Crystal & Space group & Case & Functional & Remark & Result \\
\hline
ordered Hf0.5Zr0.5O2 & Pc, no. 7 & N–Y complex (N_O–Y_Zr), polar ortho. phase, Hf and Zr (001) planes stacked alternately, O site of coordination number 3, net charge 0, C1 defect symmetry & PBEsol at r²SCAN's lattice & - & length of the defect's N-O bond 1.519 Å \\
monoclinic O2Zr & P2_1/c, no. 14 & N–Y complex (N_O–Y_Zr), charge state +1, 3-fold coordinated O site, C1 symmetry & PBEsol at r²SCAN's lattice & - & length of the defect's N-O bond 1.379 Å \\
clean (100) facet of the cubic polymorph of TaN (distorted structure) & - & N atom (bonded to O, and to Ta of the surface) of intact adsorbed NO, adsorbed at an areal density of 0.65/nm² & r²SCAN+rVV10 & the thin slab distorts; the surface is metastable, as it has a lower form; a bond of the surface opens & bond distance R(N–O) 1.36 Å; interatomic distance of the N-Ta bond (adsorbate to substrate) 1.83 Å; height relative to the topmost heavy atom of the surface before adsorption 1.4 Å \\
bixbyite O3Y2 & - & N–Si complex (N_O–Si_Y), charge state +3, C1 symmetry & PBEsol at r²SCAN's lattice & - & length of the defect's N-O bond 1.389 Å; mean Si–O distance (defect Si to 3 O neighbours) 1.662 Å \\